## LaZnSi (space group P-6m2)
PBEsol results
atomic volume: 21.8 Å^3/atom

## monoclinic zirconia (space group P2<sub>1</sub>/c)
r²SCAN results
bulk modulus B: 187 GPa
experimental value: bulk modulus 210 GPa (ZrO2 type, 7-coordinated)

## Pt<sub>2</sub>Ni<sub>2</sub>GeSi (space group P4mm)
r2SCAN-L results
density of states within about 0.2 eV of the Fermi energy: 0.138 states/eV per atom

## YZnIn<sub>5</sub> (space group P4/mmm)
PBEsol+SOC results
density of states within about 0.2 eV of the Fermi energy: 0.415 states/eV per atom